With PET-OMat-S (machine-learned potential), we obtain for MgZn3S2Te2 (space group R3m) a lowest optical phonon frequency at Γ (imaginary shown as negative) of 29.43 1/cm.

Calculations on SrAl2Te4 (space group P4/nbm) (-1% biaxial strain in the (110) plane) with mBJ yield a calculated lowest direct band-gap energy E_dir of 1.996 eV.

Calculations on GaAgIrTi (space group F-43m) with PBEsol yield a C44 of 70.32 GPa, a Drude plasma energy ħω_p averaged over directions of 3.803 eV, a bulk resistivity × MFP, directional mean of 11.05 10⁻¹⁶ Ω m² and a νH of 0.437.

Calculations on ScIn4N5 (space group I-4m2) with PET-OMat-S+D3(BJ) (machine-learned potential) yield a Voigt–Reuss–Hill shear modulus of 50.95 GPa, a VRH-averaged elastic modulus E of 135.1 GPa, a C11 of 218.8 GPa, a C12 of 63.06 GPa, a C13 of 108.5 GPa and a C33 of 167.1 GPa.